Computed values

According to r2SCAN+rVV10, a free-standing (100) film of 8 cation layers cut from tetragonal (P42/nmc) ZrO2 (indexed on a 3.6 × 3.6 × 5.2 Å cell, with 1 NH3 taken up on each face per 37 Å² cell) (remark: not checked against measurements; it may have no barrier to the lower form; only metastable) has an interlayer spacing between cation layers 1 and 2 (numbered from the surface, averaged over both faces) of 1.429 Å, an interlayer spacing between cation layers 2 and 3 (numbered from the surface, averaged over both faces) of 2.079 Å, an interlayer spacing between cation layers 3 and 4 (numbered from the surface, averaged over both faces) of 1.623 Å and an interlayer spacing between cation layers 4 and 5 (numbered from the surface, averaged over both faces) of 1.968 Å.

At the r2SCAN+rVV10 level, a free-standing (100) film of 6 cation layers cut from antipolar orthorhombic (Pbca) Hf0.5Zr0.5O2 (indexed on a 10.0 × 5.2 × 5.1 Å cell, Hf and Zr in alternate planes, with 2 × (O added as a peroxide) on each face per 27 Å² cell) (remark: not checked against measurements) shows an interlayer spacing between cation layers 1 and 2 (numbered from the surface, averaged over both faces) of 2.354 Å, an interlayer spacing between cation layers 2 and 3 (numbered from the surface, averaged over both faces) of 2.698 Å and an interlayer spacing between cation layers 3 and 4 (numbered from the surface, averaged over both faces) of 2.319 Å.

At the r2SCAN+rVV10 level, a free-standing GeO$_{2}$(101) thin film (rutile, P42/mnm, 10 cation layers) (clean slab) (remark: not checked against measurements) shows an interlayer spacing between cation layers 1 and 2 (numbered from the surface, averaged over both faces) of 2.399 Å, an interlayer spacing between cation layers 2 and 3 (numbered from the surface, averaged over both faces) of 2.416 Å, an interlayer spacing between cation layers 3 and 4 (numbered from the surface, averaged over both faces) of 2.405 Å, an interlayer spacing between cation layers 4 and 5 (numbered from the surface, averaged over both faces) of 2.407 Å and an interlayer spacing between cation layers 5 and 6 (numbered from the surface, averaged over both faces) of 2.407 Å.

At the r2SCAN+rVV10 level, a substrate-free (10$\bar{1}$1) slab of 6 cation planes cut from hexagonal La$_{2}$O$_{3}$ (space group P-3m1) (indices based on a 3.9 × 3.9 × 6.1 Å unit cell, 2×1 supercell, coverage of 3 HF per 55 Å² on each side) (remark: not checked against measurements) shows an interlayer spacing between cation layers 1 and 2 (numbered from the surface, averaged over both faces) of 3.120 Å, an interlayer spacing between cation layers 2 and 3 (numbered from the surface, averaged over both faces) of 2.901 Å and an interlayer spacing between cation layers 3 and 4 (numbered from the surface, averaged over both faces) of 3.000 Å.